{"compound": "Ag5MgBeAl5Te12", "space_group": "P1", "method": "HSEsol", "density ρ [g cm⁻³]": 5.29, "E_hull (compound itself excluded from the hull) [meV per atom]": 12}
{"compound": "vanadium arsenide VAs₂", "space_group": "I4/mcm, #140", "system": "ISPIN = 1", "method": "r2SCAN", "density ρ [g cm⁻³]": 7.12, "E_coh per atom [eV atom⁻¹]": 3.76, "density of states at the Fermi level [per eV per atom]": 0.692}
{"compound": "scandium magnesium nitride Sc₃MgN", "space_group": "Pm-3m, #221", "method": "r²SCAN+rVV10", "density ρ [g cm⁻³]": 3.15, "E_hull (compound itself excluded from the hull) [meV per atom]": -1, "E_coh per atom [eV atom⁻¹]": 4.77, "density of states at the Fermi level [per eV per atom]": 0.78}
{"compound": "barium yttrium oxide Ba₃Y₂O₆", "space_group": "Cmce, #64", "method": "r2SCAN", "density ρ [g cm⁻³]": 5.50, "E_hull (compound itself excluded from the hull) [meV per atom]": 54, "E_coh per atom [eV atom⁻¹]": 6.08}
{"compound": "potassium iron tin antimonide KFe₁₂Sn₃Sb₃", "space_group": "P-62m, #189", "method": "r2SCAN", "density ρ [g cm⁻³]": 6.90, "E_hull (compound itself excluded from the hull) [meV per atom]": 129, "E_coh per atom [eV atom⁻¹]": 3.86, "density of states at the Fermi level [per eV per atom]": 0.42}
{"compound": "yttrium silver telluride YAg₃Te₃", "space_group": "R-3, #148", "method": "r²SCAN+rVV10", "density ρ [g cm⁻³]": 6.94, "E_hull (compound itself excluded from the hull) [meV per atom]": 12, "E_coh per atom [eV atom⁻¹]": 3.68}
{"compound": "NaLaHf2O6", "space_group": "Pmn21", "method": "r2SCAN", "density ρ [g cm⁻³]": 7.72, "E_hull (compound itself excluded from the hull) [meV per atom]": 19, "E_coh per atom [eV atom⁻¹]": 7.00}
{"compound": "V₈Ge₅C₄", "space_group": "P-6m2, #187", "method": "r2SCAN", "density ρ [g cm⁻³]": 6.59, "E_hull (compound itself excluded from the hull) [meV per atom]": 20, "E_coh per atom [eV atom⁻¹]": 5.60, "density of states at the Fermi level [per eV per atom]": 0.58}
{"compound": "thallium gallium fluoride TlGaF₄", "space_group": "I4/mcm, #140", "method": "r2SCAN", "density ρ [g cm⁻³]": 6.59, "E_hull (compound itself excluded from the hull) [meV per atom]": 9, "E_coh per atom [eV atom⁻¹]": 4.03}
{"compound": "BaSr₂Sc₆Zr₆Sb₆S₃", "space_group": "Pmmn, #59", "method": "r2SCAN", "density ρ [g cm⁻³]": 5.50, "E_hull (compound itself excluded from the hull) [meV per atom]": 27, "E_coh per atom [eV atom⁻¹]": 4.89, "density of states at the Fermi level [per eV per atom]": 0.68}
{"compound": "calcium gallium oxide Ca₃GaO", "space_group": "Pm-3m, #221", "system": "ISPIN = 1", "method": "r2SCAN", "density ρ [g cm⁻³]": 3.15, "E_coh per atom [eV atom⁻¹]": 3.90, "density of states at the Fermi level [per eV per atom]": 0.795}
{"compound": "scandium germanide ScGe", "space_group": "P-62m, #189", "method": "r2SCAN", "density ρ [g cm⁻³]": 4.63, "E_hull (compound itself excluded from the hull) [meV per atom]": 69, "E_coh per atom [eV atom⁻¹]": 4.78, "density of states at the Fermi level [per eV per atom]": 0.30}
{"compound": "protactinium zirconium nitride Pa₄ZrN₅", "space_group": "I4/m, #87", "method": "PBEsol", "density ρ [g cm⁻³]": 12.74, "E_hull (compound itself excluded from the hull) [meV per atom]": 11, "density of states at the Fermi level [per eV per atom]": 0.56}
{"compound": "Co16SbO3(TeO3)7F16", "space_group": "Pm", "method": "r²SCAN+U", "density ρ [g cm⁻³]": 5.47, "E_hull (compound itself excluded from the hull) [meV per atom]": 28}
{"compound": "beryllium oxide BeO", "space_group": "R3m, #160", "method": "r2SCAN", "density ρ [g cm⁻³]": 3.03, "E_hull (compound itself excluded from the hull) [meV per atom]": -2962, "E_coh per atom [eV atom⁻¹]": 6.30, "lab value": "BeO (hexagonal, P63mc): cohesive energy 6.07 eV per atom (atomization enthalpy at 298 K, thermochemical cycle); BeO (wurtzite, P63mc): density 3.01 g/cm³ (X-ray density)"}
{"compound": "Na₂BeSiSe₄", "space_group": "Pc, #7", "method": "r2SCAN", "density ρ [g cm⁻³]": 3.53, "E_hull (compound itself excluded from the hull) [meV per atom]": 41, "E_coh per atom [eV atom⁻¹]": 3.55}